Crystal & Symmetry & Case & Functional & Result \\
\hline
PbSn2GeTe4 & Cm & (11-6) surface & r2SCAN+rVV10 & surface energy σ 0.35 J/m2 \\
Mn$_3$FeNi$_6$ & Pm & - & DFT (r2SCAN) & magnetization M 1.81 μB/atom \\